First-principles data

Task: estimate the r2SCAN result for Ir2NbTi3 (Cmmm).
Answer: intrinsic resistivity at 300 K 17.8 μΩ·cm

Task: estimate the PBEsol result for TiW3Si8 (P4/mmm).
Answer: intrinsic resistivity at 300 K 19.4 μΩ·cm

Q: What does r2SCAN give for CoMoP (P-62m) (remark: doubtful)?
A: The intrinsic resistivity at 300 K is 72.2 μΩ·cm.

Task: estimate the PBEsol result for HfNi2Si2 (I4/mmm) (-1% uniaxial strain along [001]).
Answer: intrinsic resistivity at 300 K 12.1 μΩ·cm